DFT results

1. FePd2Ni6 (C2/m), (010) surface, 7.1 Å film: HSE03 magnetic moment per atom 1.0 μ_B/atom
2. Sb2S2Te (R-3m), sheet, 1 layer: HSE06+D3 calculated E_g (direct) 1.637 eV
3. W4VNb5 (P4/mmm), (1 0 1) face, 6.3 Å thin film: r2SCAN density of states within about 0.2 eV of the Fermi energy 1.088 states/eV per atom
4. ZnPdYb, (001)-oriented film, about 8 Å thick, with cerium in place of the outermost ytterbium: TM (remark: 4f moments left out) magnetic moment per atom 0.2 μ_B/atom
5. Cu7Zn2, (10-10) film, about 12 Å thick: rev-vdW-DF2 density of states within about 0.2 eV of the Fermi energy 0.355 states/eV per atom
6. Co2Ge3O8 (C2/m), (1 0 0) face, 9.5 Å thin film: HSE06 calculated band-gap energy 3.7 eV
7. In2Sc2LuYO (Cmcm): MS-PBEl (remark: doubtful: it includes the strain energy of another functional's geometry) E_f -1.2 eV/atom
8. MoZrTi2Se8 (C2/m), two-dimensional structure, 2 layers thick: rVV10 magnetic moment per atom 0.1 μ_B/atom
9. Sc2GeSe4 (I4_1/amd), substitutional aluminum on the germanium site (Al_Ge), on 1 of 4 sublattice sites: TM calculated widest DOS gap near the Fermi level E_F 0.477 eV, calculated gap between the highest occupied and lowest unoccupied levels 0.000 eV
10. PtRh (P4/nmm): LDA calculated band-gap energy 0.0 eV
11. NiAs-type CuSn, substitutional platinum on the copper site (Pt_Cu), on 1 of 16 sublattice sites: HSE06 density of states within about 0.4 eV of the Fermi energy 0.268 states/eV per atom
12. MnRbCl2Br (I4/mcm), neutral bromine on the manganese site (Br_Mn), 40-atom supercell, elemental reference states: PBEsol formation energy 2.9 eV
13. CaN6 (Fddd), Se substituting for N (3-fold site), 2.08% Se: DD-PBE0 calculated widest DOS gap near the Fermi level E_F 3.784 eV, calculated gap between the highest occupied and lowest unoccupied levels 3.784 eV, total spin moment m_s of the cell 1 μB, largest single-site spin moment (m_max) 0.198 μB
14. NiPt2Mg8 (C2/m), (1 1 0) face, 8.5 Å thin film: SOGGA calculated band-gap energy 0.0 eV
15. W2NbTaS8 (P3m1), neutral lithium in an interstitial position (Li_i), 36-atom host supercell: HSE06 density of states within about 0.4 eV of the Fermi energy 0.356 states/eV per atom
16. BaSrHgSn (F-43m), neutral Hg vacancy, 32-atom cell, from the pure elements: PET-OMat-S (machine-learned potential) formation energy 0.8 eV